First-principles data

- Ba3SiS2O3 (space group R3m, no. 160): DFT (r2SCAN) (remark: doubtful: the cell and its end members may not have kept one structure) mixing energy relative to Ba3SiO5 and Ba3SiS5 in the P-43m structure 2.529 meV atom⁻¹
- Ba3SiS3O2 (space group Cmm2, no. 35): hybrid DFT (HSE06) (remark: doubtful: the cell and its end members may not have kept one structure) mixing energy relative to Ba3SiO5 and Ba3SiS5 in the P-43m structure -21.07 meV atom⁻¹